Simulation summary

Ta2Zr2GeSi [P4mm] was studied in HSE06, where its calculated bandgap equals 0.00 eV.
Within MACE-MPA-0 (machine-learned potential), orthorhombic MgZn$_{3}$S$_{3}$Te [Pmn2$_{1}$] is found to have an atomic volume of 23.1 Å³ per atom.
Within optB88-vdW, trigonal Pt$_{2}$SiGe$_{3}$ [P3m1] is found to have an atomic volume of 22.4 Å³ per atom.
Within evGW0@r2SCAN, LiY2AuO2Te2 [P-4m2] (+2.4% uniaxial strain along [100], other dimensions held) is found to have a calculated bandgap of 1.53 eV.
Within PBEsol, triclinic WAlS$_{3}$O [P$\bar{1}$] is found to have a formation enthalpy of -0.91 eV per atom.
Within DD-PBE0, orthorhombic Cu$_{2}$CdSiSe$_{4}$ [Pmn2$_{1}$] (+1% uniaxial deformation along [100]) is found to have a calculated bandgap of 1.29 eV.
tetragonal YRu$_{2}$GeP [I4mm] was studied in r²SCAN, where its ρ(300 K) equals 14.6 micro-ohm cm.
monoclinic Ag$_{2}$CS$_{3}$ [P2$_{1}$/m] was studied in LDA (remark: doubtful: it includes the strain energy of another functional's geometry), where its formation enthalpy equals 0.12 eV per atom.